Simulation summary

crystal & space group & case & lab value & method & remark & result \\
\hline
cotunnite-type manganese difluoride & - & - & MnF2 (rutile, P42/mnm): ordered moment = 5 μB (for Mn) & LDA & not the ground state & largest local spin magnetic moment μ$_{spin}$ 4.466 Bohr magnetons \\
perovskite calcium iridate & - & (001) surface, 5.3 Å slab & - & HISS & doubtful: it includes the strain energy of another functional's geometry & specific surface energy 1.6 J/m2 \\
Al$_{5}$GaP$_{6}$ & P31m & oxygen on the phosphorus site (O$_\text{P}$) (site 2 of 3), 1 in every 18 substituted & - & r2SCAN+D3(BJ)-ATM & - & substitution energy E$_{sub}$ -1.0 eV \\
Co$_{2}$Ga$_{2}$IrMn$_{2}$Ni & P$\bar{4}$m2 & copper on the cobalt site (Cu$_\text{Co}$) (site 1 of 2), 1 in every 8 substituted & - & r2SCAN & - & mean density of states in a window of roughly ±0.4 eV centred on E$_{F}$ 0.404 states/eV per atom; spin polarization near the Fermi level 20.36 %; net spin magnetic moment per cell 38.1 Bohr magnetons; largest local spin magnetic moment μ$_{spin}$ 3.516 Bohr magnetons \\